We ran HSE on a Ti–Si defect pair (Ti$_\text{Hf}$–Si$_\text{Hf}$) in polar orthorhombic HfO$_{2}$ (space group Pca2$_{1}$) (charge +1, spin 1/2, about C1 symmetry, nucleus: Hf with 7 O at 2.00 to 2.58 Å, 2.58 Å from the atom with the most spin) (remark: a lower, rearranged state exists; the electron may be partly the host's own) and found that its net spin on the atom (in its Voronoi cell) is -0.004 electrons and its net d spin on the atom (in its PAW sphere) is -0.004 electrons.